According to DFT (r2SCAN), barium cobalt niobium nitride (BaCo₂NbN₃) (space group No. 26) has an atomic volume of 13.9 Å³ per atom.